{"compound": "Sn6Te5S", "space_group": "C2/m", "method": "HSE06 hybrid DFT", "calculated band gap [eV]": 0.00}
{"compound": "PZT 60/40", "space_group": "Cmm2", "method": "HSE06 hybrid DFT", "calculated band gap [eV]": 3.37}